Computed values

gas-phase ligand exchange Ir(EtCp)(CO)2 + AlH3 → IrH(CO)2 + AlH2(EtCp) / ωB97M-V on a saddle from the learned potential OrbMol-v2 (remark: not checked against measurements; DFT didn't confirm this saddle) / transition-state energy without ZPE or thermal corrections vs. the free reactants (singlet route, step 2 of 2): -46.9 kJ/mol
gas-phase reaction Ti(N(CH3)2)4 + cyclo[NHSiH2NHSiH2] → Ti(NHSiH2NHSiH2N(CH3)2)(N(CH3)2)3, second reactant: a molecular model of a silazane ring of two Si; surface modeled: silicon nitride / PW6B95-D3(BJ) on a saddle from the learned potential OrbMol-v2 (remark: not checked against measurements; DFT didn't confirm this saddle; a structure keeps a stray imaginary mode) / singlet transition-state energy without ZPE relative to the free reactants: -36.7 kJ/mol
gas-phase oxidative addition MoHCp(CO)2 + N2H4 → MoH(NH2)2Cp(CO)2 / PW6B95-D3(BJ) on a saddle from the learned potential OrbMol-v2 (remark: not checked against measurements; DFT didn't confirm this saddle) / singlet transition-state energy without ZPE relative to the free reactants: 100.0 kJ/mol